First-principles data

Rb2CO3 [P21/c]; HSE; calculated energy band gap: 4.95 eV
CuLa3GeSe7 [#173]; r2SCANh; calculated energy band gap: 2.20 eV [observed: band gap = 2.0 eV (hexagonal, approximate value)]
Ba2B6O13H4 [#4]; GGA-PBE; calculated energy band gap: 5.31 eV
In2Li2GeSe6 [#9], on the r2SCAN+rVV10 structure; QSGW with the vertex; calculated energy band gap: 2.93 eV [observed: band gap = 2.3 eV]